DFT results

| Compound | Symmetry | Case | Functional | Calculated Eg [eV] |
|---|---|---|---|---|
| niobium vanadium carbide NbV₂C₂ | R3̄m | on the lattice of HfV2C2 | r²SCAN | 0.00 |
| InB4P4Sb | Imm2 | - | mBEEF | 0.00 |